We ran r2SCAN on ordered In0.5Ga0.5P (space group P3m1) ([0001] axis strained uniaxially by -1%) and found that its volume is 23 Å³ per atom. We ran PBE on NaYPd10 (space group P6/mmm) and found that its volume is 18 Å³ per atom. When Sc3GaP4 (space group Cm) is calculated with PBEsol, the volume is 24 Å³ per atom. When Pb3Zr2S7 (space group I4/mmm) is calculated with PET-OMat-S (machine-learned potential), the volume is 26 Å³ per atom.